DFT results

formula & space group & system & functional & remark & result & expt. \\
\hline
Ag$_{2}$Cu$_{2}$AsO$_{6}$ & C2/m, monoclinic & - & HSE06 hybrid DFT & - & theoretical bandgap energy 0.71 eV & - \\
Y$_{4}$AuSeS$_{2}$ & P2/m, monoclinic & - & r2SCAN meta-GGA & - & principal EFG component V$_{zz}$ at the Au site 22.4 ×10²¹ V/m²; η of the EFG at Au 0.84; absolute value of eQV_zz/h at the gold nucleus 296 MHz; Au NQR frequency ν$_{NQR}$ (highest line) 165 MHz & - \\
Au$_{6}$SiBi$_{2}$ & Fm-3m, cubic & - & r2SCAN meta-GGA & - & principal EFG component V$_{zz}$ at the Au site -9.53 ×10²¹ V/m²; η of the EFG at Au 0.00; absolute value of eQV_zz/h at the gold nucleus 126 MHz; Au NQR frequency ν$_{NQR}$ (highest line) 63.0 MHz & - \\
Zn3Se2S & Cc & interstitial Se, in the growth that favours it most & r²SCAN with HSE06 band edges & - & energy of formation for net charge +2 with the electron chemical potential at the VBM 1.88 eV; energy of formation for net charge +1 with the electron chemical potential at the VBM 2.00 eV; energy of formation for net charge 0 with the electron chemical potential at the VBM 2.54 eV; energy of formation for net charge -2 with the electron chemical potential at the VBM 7.93 eV & - \\
Zr$_{3}$CoCu$_{2}$ & Cmmm, orthorhombic & - & r²SCAN + SOC & - & MCA constant 0.0071 MJ/m³; anisotropy energy E$_{ani}$ 0.0045 meV per magnetic atom & - \\
ZnAu$_{2}$F$_{8}$ & P2$_{1}$/c, monoclinic & substitutional iron impurity at the zinc site (FeZn) & r²SCAN with HSE06 band edges & - & transition level ε(+/0) measured down from the CBM 1.48 eV & - \\
Cs6Br3Cl2 & C2/m & - & r²SCAN+rVV10 & - & conduction-band effective mass 1.60 m0 & - \\
Pm-3m Sr3SnO(100) on I-43d Sc4C3(100) & - & - & r²SCAN+rVV10 & - & interface dipole Δ 0.10 eV & - \\
YAgSeS & P2$_{1}$, monoclinic & - & HSE06 + SOC & - & thermopower S (undoped, best-conducting direction, 900 K) -388 μV/K; Seebeck coefficient S of the undoped material at 900 K along the principal axis of lowest conductivity -80 μV/K & - \\
Cu$_{4}$Zr$_{7}$S$_{16}$ & R3m, rhombohedral & substitutional niobium impurity at the zirconium site (NbZr), at (0.16, 0.84, 0.39) on the 9b Wyckoff position & DD-RSH-CAM & - & transition level ε(+/0) measured from the VBM 0.86 eV; transition level ε(+/0) measured down from the CBM 0.46 eV; transition level ε(0/−) measured from the VBM 1.28 eV; transition level ε(0/−) measured down from the CBM 0.05 eV & - \\
PdAlIrO6 & P-31c & - & r2SCAN meta-GGA & - & absolute value of eQV_zz/h at the iridium nucleus 260 MHz; Ir NQR frequency ν$_{NQR}$ (highest line) 130 MHz & - \\
FeZn$_{8}$ & I4/mmm, tetragonal & - & r²SCAN + SOC & - & MCA constant 0.030 MJ/m³; anisotropy energy E$_{ani}$ 0.023 meV per magnetic atom & - \\
Hf$_{3}$Au$_{2}$Al$_{4}$ & C2/m, monoclinic & - & r2SCAN meta-GGA & - & principal EFG component V$_{zz}$ at the Au site 9.72 ×10²¹ V/m²; η of the EFG at Au 0.10; absolute value of eQV_zz/h at the gold nucleus 129 MHz; Au NQR frequency ν$_{NQR}$ (highest line) 64.4 MHz & - \\
WO3 & P21/c & W vacancy, in the growth that favours it most & r²SCAN with HSE06 band edges & - & energy of formation for net charge -1 with the electron chemical potential at the VBM 9.59 eV; energy of formation for net charge -2 with the electron chemical potential at the VBM 10.84 eV; energy of formation for net charge -3 with the electron chemical potential at the VBM 13.79 eV; energy of formation for net charge -4 with the electron chemical potential at the VBM 16.44 eV; energy of formation for net charge -6 with the electron chemical potential at the VBM 20.57 eV & - \\
C20H15AuN2Sn & C2/c & - & r²SCAN+rVV10 & - & absolute value of eQV_zz/h at the gold nucleus 1218 MHz; Au NQR frequency ν$_{NQR}$ (highest line) 611 MHz & - \\
FeCoIr2 & P4/mmm & - & r2SCAN meta-GGA & - & principal EFG component V$_{zz}$ at the Ir site 10.7 ×10²¹ V/m²; η of the EFG at Ir 0.30; absolute value of eQV_zz/h at the iridium nucleus 212 MHz; Ir NQR frequency ν$_{NQR}$ (highest line) 108 MHz & - \\
Nb$_{2}$Ir$_{2}$Au & P4/mbm, tetragonal & - & r2SCAN meta-GGA & - & absolute value of eQV_zz/h at the iridium nucleus 31.2 MHz; Ir NQR frequency ν$_{NQR}$ (highest line) 15.7 MHz; principal EFG component V$_{zz}$ at the Au site 12.9 ×10²¹ V/m²; η of the EFG at Au 0.00; absolute value of eQV_zz/h at the gold nucleus 171 MHz; Au NQR frequency ν$_{NQR}$ (highest line) 85.3 MHz & - \\
Au4Zn5 & I4/mmm & 197Au Mössbauer spectrum & r2SCAN meta-GGA & - & Au Mössbauer ΔE$_{Q}$ -0.15 mm/s; principal EFG component V$_{zz}$ at the Au site -1.24 ×10²¹ V/m²; η of the EFG at Au 0.93 & - \\
KLiSi$_{2}$O$_{5}$ & P2$_{1}$, monoclinic & - & r2SCAN meta-GGA & - & RI for light linearly polarised in the direction θ = 54° (from z), φ = 0° (from x) 1.542; RI for light linearly polarised in the direction θ = 36° (from z), φ = 180° (from x) 1.552; refractive index for light polarized along the b axis 1.555 & KLiSi2O5 (phase not stated): refractive index 1.536 (at 589 nm, least principal value) \\
ScMg$_{2}$Au & P4mm, tetragonal & 197Au Mössbauer effect & r2SCAN meta-GGA & - & Au Mössbauer ΔE$_{Q}$ -0.99 mm/s; principal EFG component V$_{zz}$ at the Au site -9.29 ×10²¹ V/m²; η of the EFG at Au 0.00 & - \\
CrRuZn & I4mm, tetragonal & - & r2SCAN meta-GGA & - & slowest magnon speed 36 km s⁻¹ & - \\
Fm-3m PbTe(110) on P4/nmm SmSF(001) & - & - & r²SCAN+rVV10 with HSE06 band edges & 4f levels left out; this method missed its lab check & conduction band offset of the film with respect to the substrate 0.29 eV & - \\
WNiP$_{2}$ & P6$_{3}$/mmc, hexagonal & n-type carriers & HSE06 + SOC & - & thermoelectric power at 600 K and a carrier density of 1e+18 cm⁻³ -6 μV/K; thermoelectric power at 600 K and a carrier density of 1e+19 cm⁻³ -6 μV/K; thermoelectric power at 600 K and a carrier density of 1e+20 cm⁻³ -6 μV/K & - \\
Sc$_{6}$Mg$_{2}$Fe & Amm2, orthorhombic & - & r²SCAN + SOC & - & Fe orbital moment for magnetization along the b axis 0.042 μB; m$_{orb}$(Fe) for M ∥ c 0.041 μB & - \\
V$_{4}$Cr$_{3}$ & R-3m, rhombohedral & - & r2SCAN meta-GGA & The state that began with all its spins parallel has lost its moments, and lies 16 meV per spin above this order in r2SCAN, which is far less than parallel spins do in the model. So its spins don't follow the model, and none of these values can be relied on & Néel point 775 K; energy width of the spin-wave spectrum 688 meV & - \\
K$_{4}$PtO$_{4}$ & I4/m, tetragonal & - & r2SCAN meta-GGA & - & distance to the convex hull 8 meV/atom & - \\
β-Mg2P2O7 & C2/m & Sc on Mg's site, in the growth that favours it most & r²SCAN with HSE06 band edges & - & defect formation energy at mid-gap 0.61 eV & - \\
Ca3Co(CN)3 & P63/m & at 300 K & r2SCAN meta-GGA & - & median free path ℓ of the phonons that carry heat 15 nm; median τ of heat-carrying phonons 4.2 ps & - \\
FeCo$_{5}$Al$_{4}$ & P4/mmm, tetragonal & - & r²SCAN + SOC & - & m$_{orb}$(Fe) for M ∥ c 0.049 μB; Fe orbital moment for magnetization along the a axis 0.045 μB & - \\
IrAsS$_{4}$ & C2/m, monoclinic & - & r²SCAN+rVV10 & - & principal EFG component V$_{zz}$ at the Ir site 9.22 ×10²¹ V/m²; η of the EFG at Ir 0.74; absolute value of eQV_zz/h at the iridium nucleus 182 MHz; Ir NQR frequency ν$_{NQR}$ (highest line) 98.9 MHz & - \\
BaBi$_{2}$B$_{4}$O$_{10}$ & P2$_{1}$/c, monoclinic & substitutional vanadium impurity at the bismuth site, Wyckoff position 4e at (0.27, 0.65, 0.63) & r²SCAN with HSE06 band edges & - & transition level ε(−/3−) measured from the VBM 4.17 eV; transition level ε(−/3−) measured down from the CBM 0.53 eV & - \\
BaLa$_{2}$ZnO$_{5}$ & I4/mcm, tetragonal & barium-on-lanthanum antisite (BaLa), Δμ at the growth limit of lowest defect ΔH$_{f}$ & r²SCAN with HSE06 band edges & further charges may be stable & defect formation energy at mid-gap -0.49 eV & - \\